First-principles data

## WMoReB6 (P3m1)
DFT (r2SCAN) results
ΔEf: -0.4 eV per atom

## Ge1 Hf3 O8 (P2, monoclinic)
DFT-PBE results
ΔEf: -2.9 eV per atom

## As1 Cr1 O4 (Cmcm, orthorhombic)
DFT (r2SCAN) results
ΔEf: -1.8 eV per atom
lab value: As1 Cr1 O4 (phase not stated): formation enthalpy -1062.1 kJ/mol (298.15 K)

## Cl6 Sn1 Tl2 (Fm-3m, cubic)
DFT-PBE results
ΔEf: -1.1 eV per atom

## Cl6 Fe1 K3 Na1 (P2_1/m, monoclinic)
r2SCAN+U+rVV10 results
ΔEf: -1.8 eV per atom

## Ba1 Cu2 Mn2 S4 (P2/m, monoclinic)
DFT (r2SCAN) results
ΔEf: -1.1 eV per atom

## Li2 Mg1 S2 (P4_2/nmc, tetragonal)
hybrid DFT (HSE06) results
ΔEf: -1.5 eV per atom

## Ca1 La1 Mn1 O4 (P4/nmm, tetragonal)
r2SCAN+U+rVV10 results
ΔEf: -3.0 eV per atom